Calculated properties

| compound | case | theory | remark | adsorption energy ΔE_ads (exothermic negative) [eV] |
|---|---|---|---|---|
| SiH2I2 adsorbed on Si-terminated tetragonal MoSi2(112) precovered with 3.6 (Cp) per nm² | cell cross-section 1.65 nm^2 | optB88-vdW//rev-vdW-DF2 | the same calculation in rev-vdW-DF2 missed its lab check on clean surfaces; the search may have missed a lower arrangement of the layer | -0.56 |